Computed values

r²SCAN+rVV10 with HSE06 band edges run on P-4m2 HgCdTe2(100) [zincblende (110)] contacted by P6_3/mcm Zr5Si3(10-10) (remark: this method failed a lab check: a barrier's change between two metals on one substrate) finished: Schottky barrier height for electrons = -0.38 eV, Schottky barrier height for holes = 0.81 eV
r²SCAN+rVV10 with HSE06 band edges run on I41md TaAs(103) on C2/m Sb2AsS2(20-1) (remark: this method failed a lab check: a barrier's change between two metals on one substrate) finished: Schottky barrier height for electrons = 0.52 eV, Schottky barrier height for holes = 0.09 eV